Simulation summary

When rubidium calcium cadmium fluoride (Rb$_2$CaCdF$_6$) (P4/mbm, No. 127) is calculated with r2SCAN, the formation energy is -3.22 eV/atom.

We ran r2SCAN on Sm$_5$Pt$_2$In intermetallic (I4/mcm, No. 140) and found that its formation energy is -0.88 eV/atom.

When Ag22Cu8TiTa8MoTe36Se4 (P-4) is calculated with r2SCAN+rVV10, the formation energy is -0.25 eV/atom.

When calcium zinc tin oxide (Ca$_2$ZnSn$_2$O$_7$) (Cmc2$_1$, No. 36) is calculated with r2SCAN+rVV10, the formation energy is -2.33 eV/atom.

We ran r2SCAN on bismuth aluminum iridium oxide (Bi$_4$Al$_5$Ir$_3$O$_{18}$) (P2, No. 3) and found that its formation energy is -1.95 eV/atom.

We ran HSE06 on copper aluminum oxide (CuAl$_5$O$_9$) (P$\bar{3}$, No. 147) and found that its formation energy is -2.66 eV/atom.

When nickel carbide (Ni$_4$C) (Pmma, No. 51) is calculated with r2SCAN, the formation energy is 0.21 eV/atom.

In the lab, V2O5 (Pmmn) shows a formation enthalpy of -373 kcal/mol, or -2.31 eV/atom (298 K). We ran r2SCAN+U on zeta-V$_2$O$_5$ and found that its formation energy is -2.26 eV/atom.

We ran r2SCAN on Ba$_4$Sm$_2$Cu$_5$TaO$_{14}$ (P4/mbm, No. 127) and found that its formation energy is -2.41 eV/atom.

We ran r2SCAN+rVV10 on actinium palladium thorium telluride (Ac$_4$Pd$_2$ThTe$_8$) (I$\bar{4}$, No. 82) and found that its formation energy is -1.56 eV/atom.

We ran PBEsol on magnesium tantalum nitride (Mg$_2$TaN$_3$) (P2$_1$/c, No. 14) and found that its formation energy is -1.21 eV/atom.

When NaMg$_2$Ta$_3$Re$_2$ intermetallic (P4/mmm, No. 123) is calculated with r2SCAN, the formation energy is 0.04 eV/atom.

When Bi2TeSe2 (R-3m) is measured, the formation enthalpy is -128 kJ/mol. We ran r2SCAN+rVV10 on skippenite (Bi2TeSe2) (R-3m) and found that its formation energy is -0.35 eV/atom.

When Be$_3$GeTe$_5$ (P1, No. 1) is calculated with r2SCAN+rVV10, the formation energy is -0.28 eV/atom.

We ran r2SCAN+rVV10 on Rb$_2$GeCl$_4$ (P2$_1$2$_1$2, No. 18) and found that its formation energy is -1.73 eV/atom.

In the lab, AlF3 (R-3c) shows a formation enthalpy of -1504 kJ/mol (298 K). We ran r2SCAN0 on ReO3-type AlF$_3$ and found that its formation energy is -3.99 eV/atom.